DFT results

Fe₃Ge (Pm-3m, #221), Hf(Fe), 1 of 24 replaced / PBEsol / density of states within about 0.4 eV of the Fermi level 0.982 states/eV per atom / spin polarisation near the Fermi level -43.22 % / net spin moment of the cell 46.17 μB / largest spin moment on one atom 2.304 μB
MoWPt₄Si₆ (Pm, #6) / LDA / density of states within about 0.4 eV of the Fermi level 0.222 states/eV per atom
Ta₃Si₅C₈ (Pm, #6), V(Si)[0] (site 4 of 5), supercell of 32 atoms / HSE06 / density of states within about 0.4 eV of the Fermi level 0.181 states/eV per atom
Zr₃Fe₄In (C2/m, #12) / r2SCAN+rVV10 / density of states within about 0.4 eV of the Fermi level 0.807 states/eV per atom
HfZn₃Ga₃ (R-3m, #166), Sn(Ga), 1 of 12 replaced / PBEsol / density of states within about 0.4 eV of the Fermi level 0.258 states/eV per atom
Zr5CSb3 (P63/mcm), Ti substituting for Zr (17-fold site), 1 in 20 / r2SCAN+SOC / density of states within about 0.4 eV of the Fermi level 0.522 states/eV per atom
PdCuTe₄ (P2/m, #10) / vdW-DF3-opt2 / density of states within about 0.4 eV of the Fermi level 0.535 states/eV per atom
hafnium disilicide (HfSi₂) (C2/c, #15), Zn(Hf), 1 of 10 replaced / PBEsol / density of states within about 0.4 eV of the Fermi level 0.253 states/eV per atom
Mo₃Zn (Pm-3n, #223) / HSE12s / density of states within about 0.4 eV of the Fermi level 0.542 states/eV per atom
Cd3SnS4 (P4/mmm), neutral S vacancy (next to 5 Cd and 1 Sn), 32-atom cell / HISS / density of states within about 0.4 eV of the Fermi level 0.088 states/eV per atom
HfTaNbN3 (P3m1), neutral Hf vacancy (site 1 of 2), 48-atom cell / HSE06 / density of states within about 0.4 eV of the Fermi level 0.174 states/eV per atom
MgRh2 (Fd-3m), Pb substituting for Mg, 25% Pb / SG4 / density of states within about 0.4 eV of the Fermi level 0.923 states/eV per atom
Mn₃Fe₂Si₃ (P6₃/mcm, #193) / r2SCAN / density of states within about 0.4 eV of the Fermi level 0.542 states/eV per atom / spin polarisation near the Fermi level -38.45 % / largest spin moment on one atom 2.957 μB
Pd₂GaS₃ (Cm, #8) / PBEsol / density of states within about 0.4 eV of the Fermi level 0.340 states/eV per atom
Rh₂Ir₃Pt₃ (C222, #21) / PBEsol / density of states within about 0.4 eV of the Fermi level 1.253 states/eV per atom / shear modulus (Hill average) 166.0 GPa / Young's modulus (Hill average) 426.1 GPa / highest zone-centre vibration of the computed cell 228.0 cm⁻¹ / energy of mixing from RhPt3 and RhIr3 in the I4/mmm structure 30.98 meV/atom / Poisson's ratio (Hill average) 0.284
SrCaF2 (R-3m) / HISS (remark: doubtful: the average over energy may be far from the value at the Fermi level itself, and can even change the other way) / density of states within about 0.4 eV of the Fermi level 0.220 states/eV per atom
Mg₂MoPd₉ (P4/mmm, #123) / r2SCAN / density of states within about 0.4 eV of the Fermi level 0.727 states/eV per atom
La₃CSb (P6₃/mmc, #194), Pb(Sb), 1 of 6 replaced / r2SCAN+rVV10 / density of states within about 0.4 eV of the Fermi level 0.778 states/eV per atom
CaNi₄Au₈ (C2/m, #12) / r2SCAN / density of states within about 0.4 eV of the Fermi level 0.730 states/eV per atom
NbFePd14 (P4/mmm), Co substituting for Pd (site 4 of 5), 1 in 28 / BEEF-vdW / density of states within about 0.4 eV of the Fermi level 0.965 states/eV per atom / spin polarisation near the Fermi level -17.18 % / net spin moment of the cell 10.4 μB / largest spin moment on one atom 3.194 μB
Au₆Cu₂Ga (C2/m, #12), Au(Cu)[0], supercell of 36 atoms / r2SCAN / density of states within about 0.4 eV of the Fermi level 0.280 states/eV per atom
Sr₂LaRh₄Sb₃ (P-4m2, #115) / r2SCAN / density of states within about 0.4 eV of the Fermi level 0.609 states/eV per atom
NbW2MoS8 (Pmm2), neutral W vacancy (site 1 of 2), 24-atom cell / r2SCAN+rVV10 / density of states within about 0.4 eV of the Fermi level 0.532 states/eV per atom
Hf₄NbC₂N₃ (I4mm, #107) / HSE06 / density of states within about 0.4 eV of the Fermi level 0.243 states/eV per atom
Pd₂NiSe₄ (Imma, #74) / PBEsol / density of states within about 0.4 eV of the Fermi level 0.532 states/eV per atom
D022 TaPd₃, Fe(Pd) (site 1 of 2), 1 of 27 replaced / HSE06 / density of states within about 0.4 eV of the Fermi level 0.275 states/eV per atom / spin polarisation near the Fermi level -3.50 % / net spin moment of the cell 2.762 μB / largest spin moment on one atom 2.954 μB
TaNb₂Mo₂Si₁₀ (Fmmm, #69) / PBEsol / density of states within about 0.4 eV of the Fermi level 0.287 states/eV per atom / shear modulus (Hill average) 158.3 GPa / Young's modulus (Hill average) 375.0 GPa / Poisson's ratio (Hill average) 0.184 / longitudinal speed of sound in a polycrystal 7.844 km/s / transverse speed of sound in a polycrystal 4.879 km/s
Ge₉C (Cm, #8), Hᵢ[0], supercell of 30 atoms / LDA / density of states within about 0.4 eV of the Fermi level 0.122 states/eV per atom
PtNb₂Te₆ (C2/m, #12), Zr(Nb), 1 of 10 replaced / HSE06 / density of states within about 0.4 eV of the Fermi level 0.228 states/eV per atom
Pt₂SSeTe₂ (P-3m1, #164), Br(S), 1 of 6 replaced / rev-vdW-DF2 / density of states within about 0.4 eV of the Fermi level 0.436 states/eV per atom
Sr2ZrAlO6 (Fm-3m), W substituting for Zr, 1 in 4 / LDA / density of states within about 0.4 eV of the Fermi level 0.332 states/eV per atom
RuPt₂Al₄ (R-3m, #166), Ag(Pt), 1 of 8 replaced / HISS (remark: doubtful) / density of states within about 0.4 eV of the Fermi level 0.172 states/eV per atom